Computed values

When the reaction [C2H3O2]* + Ti(NMe2)4 → NMe2* + [C2H3O2]Ti(NMe2)3 (Ti(NMe2)4 = tetrakis(dimethylamido)titanium) at a full inhibitor layer of acetic acid (bound by AcOH + OH* → C2H3O2* + H2O; 3.4 per nm²), less one molecule per cell, on OH-terminated amorphous SiO₂ (4.1 OH nm⁻²) (1.45 nm² periodic slab model) is calculated with HSE06-D3(BJ)//r²SCAN+rVV10 (remark: not checked against measurements; an unconfirmed saddle; one patch of a glass that a learned potential made; the slab has a lower form), the transition-state energy relative to the separated reactants is 0.01 eV and the energy barrier with respect to the adsorbed state is 0.86 eV. We ran r²SCAN+rVV10 on the reaction O-H* + Hf(NO3)4 → O-Hf(NO3)3* + HNO3 on amorphous Al2O3 with 7.2 OH per nm² (1.11 nm² cell) (remark: this method missed its lab check on barriers; one patch of a glass that a learned potential made; other bonds change too; the slab has a lower form) and found that its transition-state energy relative to the separated reactants is -1.28 eV. We ran rev-vdW-DF2//r²SCAN+rVV10 on the reaction HfCp(NMe2)3 → C11H22HfN3* + H* (by C-H scission; HfCp(NMe2)3 = (cyclopentadienyl)tris(dimethylamido)hafnium) at a full inhibitor layer of acetylacetone (enol) (bound by Hacac → C5H7O2* + ½ H2; 2.7 per nm²) on bare W(110) (1.48 nm² cell) (remark: not checked against measurements) and found that its transition-state energy relative to the separated reactants is 1.72 eV, its energy barrier with respect to the adsorbed state is 2.41 eV and its TS energy on the inhibited surface relative to that on the uninhibited surface, each at its best site is 4.39 eV. We ran optB88-vdW//r²SCAN+rVV10 on the reaction Hf(NMe2)4 → C8H23HfN4* + H* (by C-H scission; Hf(NMe2)4 = tetrakis(dimethylamido)hafnium) at a full inhibitor layer of acetylacetone (enol) (bound by Hacac → C5H7O2* + ½ H2; 3.3 per nm²) on pristine Mo(110) (1.54 nm² periodic slab model) (remark: not checked against measurements) and found that its transition-state energy relative to the separated reactants is 1.41 eV, its energy barrier with respect to the adsorbed state is 2.35 eV and its TS energy on the inhibited surface relative to that on the uninhibited surface, each at its best site is 4.19 eV. We ran rev-vdW-DF2//r²SCAN+rVV10 on the reaction [C2H3O2]* + HfCp2Cl2 → Cl* + [C2H3O2]Hf(C5H5)2Cl* (HfCp2Cl2 = dichlorobis(cyclopentadienyl)hafnium) at a full inhibitor layer of acetic acid (bound by AcOH + OH* → C2H3O2* + H2O; 6.7 per nm²), less one molecule per cell, on OH-terminated amorphous HfO₂ (6.7 OH nm⁻²) (1.19 nm² periodic slab model) (remark: not checked against measurements; an unconfirmed saddle; one patch of a glass that a learned potential made) and found that its transition-state energy relative to the separated reactants is 0.72 eV and its energy barrier with respect to the adsorbed state is 1.40 eV. When the reaction Hf(NMe2)4 → C8H23HfN4* + H* (by C-H scission; Hf(NMe2)4 = tetrakis(dimethylamido)hafnium) at a full inhibitor layer of thiophene (bound by thiophene → C4H4S*; 2.5 per nm²), less one molecule per cell, on pristine Ru(0001) (1.57 nm² periodic slab model) is calculated with r²SCAN+rVV10 (remark: not checked against measurements), the transition-state energy relative to the separated reactants is -1.24 eV, the energy barrier with respect to the adsorbed state is 0.43 eV, the TS energy on the inhibited surface relative to that on the uninhibited surface, each at its best site is 2.34 eV and the energy of the adsorbed products relative to the separated reactants is -2.09 eV. We ran ωB97M-V//r²SCAN+rVV10 on the reaction [C11H19O2]* + Hf(NMe2)4 → NMe2* + [C11H19O2]Hf(NMe2)3 (Hf(NMe2)4 = tetrakis(dimethylamido)hafnium) at a full inhibitor layer of 2,2,6,6-tetramethyl-3,5-heptanedione (enol) (bound by Hthd + NH2* → C11H19O2* + NH3; 1.7 per nm²) on amorphous Si3N4 with 4.3 NH2 and 4.3 NH per nm² (1.16 nm² cell) (remark: not checked against measurements; from a constrained structure, not a true saddle; its edge-sharing tetrahedra may be unusually reactive; one patch of a glass that a learned potential made; the slab has a lower form) and found that its transition-state energy relative to the separated reactants is 6.11 eV and its energy barrier with respect to the adsorbed state is 6.90 eV. We ran rev-vdW-DF2//r²SCAN+rVV10 on the reaction Ru(tmm)(CO)3 → Ru(tmm)(CO)2* + CO* (Ru(tmm)(CO)3 = tricarbonyl(trimethylenemethane)ruthenium) at a full inhibitor layer of pivalic acid (bound by tBuCOOH → C5H9O2* + ½ H2; 3.9 per nm²), less one molecule per cell, on bare TiN(100) slab (1.78 nm² periodic slab model) (remark: not checked against measurements; from a constrained structure, not a true saddle) and found that its transition-state energy relative to the separated reactants is 2.34 eV, its energy barrier with respect to the adsorbed state is 2.66 eV and its TS energy on the inhibited surface relative to that on the uninhibited surface, each at its best site is 2.64 eV. When the reaction O-H* + Ru(EtCp)2 → O-Ru(EtCp)* + EtCpH (Ru(EtCp)2 = bis(ethylcyclopentadienyl)ruthenium) at a full inhibitor layer of trimethoxy(propyl)silane (bound by Si(nPr)(OMe)3 + H* → SiC5H13O2* + CH4O; 2.0 per nm²), less one molecule per cell, on native oxide of tungsten, modeled as amorphous WO₃ with 4.1 OH per nm² (1.46 nm² periodic slab model) is calculated with optB88-vdW//r²SCAN+rVV10 (remark: not checked against measurements; from a constrained structure, not a true saddle; one patch of a glass that a learned potential made), the transition-state energy relative to the separated reactants is -0.36 eV, the energy barrier with respect to the adsorbed state is 1.04 eV and the TS energy on the inhibited surface relative to that on the uninhibited surface, each at its best site is 0.03 eV. We ran PBE0-D3(BJ) on r²SCAN+rVV10 geometries on the reaction Si-C + CH3OH → Si-OCH3 + H-C of one molecule with one Si-C bond in non-crystalline SiCN hydrogenated to 39 at.% H (cell formula Si₃₆N₂₂C₂₈H₅₄) (representative scissile bond of 1.89 Å, attacked Si center bearing 3 N and 1 C, departing C bearing 2 H and 2 Si, angled 107°, 110° and 115° from that bond) (remark: barely checked against measurements; the glass is a bond-switching model; probably about 0.2 eV too low, to judge by coupled cluster on molecules) and found that its energy of the transition state with respect to the separated reactants (free molecule and glass) is 2.66 eV and its E_a (from the molecule's lowest state next to the bond) is 3.23 eV. When the reaction Hf(NO3)4 → HfN4O12* (with its ring open) at a full inhibitor layer of butanethiol (bound by BuSH → C4H9S* + ½ H2; 6.1 per nm²), less one molecule per cell, on pristine Cu(111) (1.48 nm² periodic slab model) is calculated with rev-vdW-DF2//r²SCAN+rVV10 (remark: not checked against measurements; from a constrained structure, not a true saddle; the inhibitors move aside, over an unknown barrier; the top may be a constrained point on the way into the layer), the transition-state energy relative to the separated reactants is 1.57 eV. When the reaction O-H* + Ru(tmm)(CO)3 → O-Ru(CO)3(tmm·H)* (Ru(tmm)(CO)3 = tricarbonyl(trimethylenemethane)ruthenium) at a full inhibitor layer of (dimethylamino)trimethylsilane (bound by SiMe3(NMe2) + H* → SiC3H9* + C2H7N; 2.5 per nm²), less one molecule per cell, on amorphous Si₂N₂O with surface coverages of 1.7 nm⁻² for NH₂, 3.4 nm⁻² for OH and 3.4 nm⁻² for NH (1.18 nm² periodic slab model) is calculated with ωB97M-V//r²SCAN+rVV10 (remark: not checked against measurements; its edge-sharing tetrahedra may be unusually reactive; one patch of a glass that a learned potential made; the slab has a lower form), the transition-state energy relative to the separated reactants is 1.68 eV, the energy barrier with respect to the adsorbed state is 2.37 eV, the TS energy on the inhibited surface relative to that on the uninhibited surface, each at its best site is 1.20 eV and the energy of the adsorbed products relative to the separated reactants is 0.33 eV.